When RbSrMgIn (space group F-43m) is calculated with LDA, the theoretical band gap is 0.00 eV.